Simulation summary

Compound & Symmetry & System & Method & Remark & ΔE_sub [eV] \\
\hline
Ag3NO3Se & R3c & manganese dopant on a silver site, sublattice concentration 1/12 & r2SCAN+rVV10 & - & -1.51 \\
L12 AgPt3 & Pm-3m & lutetium dopant on a silver site, sublattice concentration 1/8 & SevenNet-l3i5 (machine-learned potential) & - & -4.83 \\
Bi5SbS4Te5 & P3m1 & arsenic dopant on a sulfur site (site 1 of 4), sublattice concentration 1/12 & rVV10 & - & 1.17 \\
SnAu2BaS4 & C2221 & bismuth dopant on a tin site, sublattice concentration 1/4 & PET-MAD-S 1.6 (machine-learned potential) & - & 1.11 \\
Cd3HgS2Te2 & R3m & I substituting for Te (next to 1 Cd and 3 Hg), 1 in 8 & MACE-MPA-0 (machine-learned potential) & - & -0.22 \\
dimagnesium carbide & Fm-3m & chlorine dopant on a carbon site, sublattice concentration 1/16 & r2SCAN+rVV10 & doubtful & 1.71 \\
indium germanate & Fd-3m & lithium dopant on a germanium site, sublattice concentration 1/8 & r²SCAN & - & 6.64 \\
Hf3MoC4 & P-1 & N substituting for C (next to 5 Hf and 1 Mo), 1 in 16 & PBEsol & - & -1.90 \\
Ge2BiSb3Te8 & Cm & tin dopant on an antimony site (site 2 of 3), sublattice concentration 1/9 & HSE06 & doubtful: it includes the strain energy of another functional's geometry & -0.22 \\
Zr7P4 & P-1 & arsenic dopant on a phosphorus site (site 4 of 4), sublattice concentration 1/16 & MACE-MPA-0 (machine-learned potential) & - & 0.53 \\
BaHBr2 & P2/m & K substituting for Ba (10-fold site), 1 in 8 & PET-OMat-S+D3(BJ) (machine-learned potential) & - & 3.29 \\
Sr2ZnGa3Al4 & P-4m2 & Hg substituting for Ga (4-fold site), 1 in 12 & optB88-vdW & doubtful: it includes the strain energy of another functional's geometry & 0.35 \\